NaCaAs (F-43m), on the lattice of NaCaP / PBEsol+D3 (remark: doubtful) / hole effective mass mh* harmonically averaged over directions: 2.938 m₀
C10H18Br2N4O2Sn (P-1) / HSE06+D3(BJ) / computed smallest valence-to-conduction band gap at the same k-point: 4.882 eV / hole effective mass mh* harmonically averaged over directions: 3.619 m₀
ordered Hg0.25Cd0.75S0.75Te0.25 (P3m1) / Stillinger-Weber (force field) / volume: 26.9 Å³ per atom
CaS2C2O6F6 (R-3), +1.2% (0001) biaxial strain / r²SCAN+D3(BJ) (remark: doubtful: the pseudopotential, basis or grid may have caused an error) / strain-induced change in total energy: -0.472 meV per atom / direction-averaged in-plane stress σip (positive for tension): 0.115 GPa